First-principles data

DFT (r2SCAN) run on Hf4Rh3Zn in I4/mmm finished: average Bader volume of Hf = 14.0 Å^3, average Bader volume of Rh = 22.9 Å^3, average Bader volume of Zn = 16.1 Å^3
DFT (r2SCAN) run on Ag2Au in I4/mmm finished: 400–700 nm absorption cross section per volume of a sphere in water in the small-particle limit = 44 μm²/μm³, 700–1350 nm absorption cross section per volume of a sphere in water in the small-particle limit = 0.66 μm²/μm³
r2SCAN+rVV10 run on Rb2PbZnCl6 in R-3 finished: cell volume per atom = 28.3 Å³ per atom
r2SCAN+rVV10 run on Ba2Rh2Sb in C2/c finished: second-order elastic constant C44 = 21.8 GPa, second-order elastic constant C55 = 26.7 GPa, second-order elastic constant C66 = 20.7 GPa, second-order elastic constant C15 = -0.6 GPa, second-order elastic constant C25 = 3.1 GPa, second-order elastic constant C35 = -6.0 GPa
hybrid DFT (HSE06) run on La3AuSiS7 in P63 finished: computed bandgap energy = 2.59 eV
r2SCAN+rVV10 run on BaO in P63/m finished: valence-band hole effective mass within the ab plane = 2.7 m0, hole effective mass along c = 1.5 m0
DFT (r2SCAN) run on NaZn13 in Fm-3c finished: shear modulus μ = 57.1 GPa, Young's modulus of elasticity = 138 GPa, lateral contraction ratio ν = 0.21, D_calc = 6.60 g/cc, B = 79.6 GPa, universal anisotropy index A^U = 0.17
r2SCAN+U run on RbMoO(PO4)Cl in P4/nmm finished: avg. spin mag. moment per Mo (own + induced) = 1 μB